Calculated properties

When the point defect Al_Ti in monoclinic MgTiTa2O8 (C2) (1 of 4 replaced) is calculated with r2SCAN meta-GGA, the net spin moment of the cell is 1 μB and the largest spin moment on one atom is 0.195 μB.
When the neutral point defect V_N (3-fold site) in orthorhombic SrN6 (Fddd) (supercell of 56 atoms) is calculated with GGA-PBEsol (remark: doubtful), the net spin moment of the cell is 1 μB and the largest spin moment on one atom is 0.148 μB.